First-principles data

rhombohedral Zr2VRe (R-3m) was studied in optB86b-vdW, where its net moment equals 0.00 μB/atom. Within DFT (PBEsol), tetragonal HfTiCu (P4/mmm) is found to have a bulk modulus of 132 GPa. Within BEEF-vdW, monoclinic Al2GaPO7 (Cm) is found to have a volume of 10.8 Å³/atom. Zr2AlB6 (R-3m) was studied in HSE06 hybrid DFT (remark: doubtful: it includes the strain energy of another functional's geometry), where its energy of mixing from ZrB2 and AlB2 in the P6/mmm structure equals 62.91 meV/atom.